First-principles data

According to r2SCAN+rVV10, MoTe5Ti2V (I4mm) (remark: the magnetic order is undecided) has a net magnetization of 0.14 μB/atom. At the r2SCAN+rVV10 level, I6N4O5Y4Zr4 (Immm) shows a net magnetization of 0.00 μB/atom. According to DFT (r2SCAN), Cr4HfTe5 (P-6m2) has a net magnetization of 1.60 μB/atom. At the r2SCAN+rVV10 level, C4Co (Fmmm) (remark: the magnetic order is undecided) shows a net magnetization of 0.15 μB/atom. According to DFT (r2SCAN), Ga2HfO3 (I4/mmm) has a net magnetization of 0.00 μB/atom. At the DFT (r2SCAN) level, GeIrO3 (P-1) (remark: the magnetic order is undecided) shows a net magnetization of 0.00 μB/atom. At the DFT (r2SCAN) level, AsMnNTh (P4/nmm) shows a net magnetization of 0.00 μB/atom. At the DFT (r2SCAN) level, Al2B5 (Cmmm) shows a net magnetization of 0.00 μB/atom. According to DFT (r2SCAN), ScGa3O3 (P-4m2) has a net magnetization of 0.00 μB/atom. At the DFT (r2SCAN) level, In2Ni9Y (P4/mbm) shows a net magnetization of 0.00 μB/atom. According to DFT (r2SCAN), Mn5Al2Si3 (P4mm) has a net magnetization of 0.36 μB/atom. According to DFT (r2SCAN), F8GeTi (R-3) has a net magnetization of 0.00 μB/atom. According to DFT (r2SCAN), PS4Sc (Cmc21) has a net magnetization of 0.00 μB/atom. According to r2SCAN+rVV10, As4GeSn2 (I-4) has a net magnetization of 0.00 μB/atom. At the DFT (r2SCAN) level, Ca3Sb4Y2 (Pc) shows a net magnetization of 0.00 μB/atom. According to r2SCAN+rVV10, IrO5P2 (P1) has a net magnetization of 0.00 μB/atom.